## Ni substituting for W at the coincidence interface of tetragonal WSi2(110) with Ti-terminated TiN(111), substituting on the most open W site, one solute atom per 0.71 nm², matched at 4:9 surface cells, rotated by 0.2°, TiN strained by 1.2% and 0.4%
r2SCAN results
remark: not checked against measurements; an idealized interface, with no sites tried inside the TiN
solute segregation energy, referenced to a substitutional site in bulk WSi₂ (negative values favour segregation): -2.40 eV

## Ni_W substitutional defect at the (112) symmetric [11̄0]-tilt grain boundary in C11b WSi₂, A = 0.82 nm² per solute
r2SCAN results
remark: not checked against measurements
solute binding energy at the most stable site relative to a substitutional site in bulk WSi₂, negative if bound: -0.63 eV

## Co atom replacing Si at the coincident-lattice interface between tetragonal WSi₂(110) and the Si-terminated (111) face of 3C-SiC, interfacial solute density of one atom per 0.71 nm², 4:9 surface cells in coincidence at 0.2°, SiC side strained by -1.7% and -2.5%
r2SCAN results
remark: not checked against measurements; an idealized interface, with no sites tried inside the SiC; may not be fully relaxed
solute binding energy at the most stable site relative to a substitutional site in bulk WSi₂, negative if bound: -1.19 eV